rev-vdW-DF2 gives adsorbed Si2H6 on Si-terminated TaSi2(10-12) (remark: an adsorbate has partly split) a shortest bond from adsorbate Si to surface Ta of 2.59 Å, a shortest bond from adsorbate Si to surface Si of 2.45 Å, a shortest bond from adsorbate H to surface Ta of 1.94 Å, a shortest bond from adsorbate H to surface Si of 1.66 Å, a longest Si-H bond length within the adsorbate of 1.76 Å and a Si-Si bond length within the adsorbate of 2.86 Å.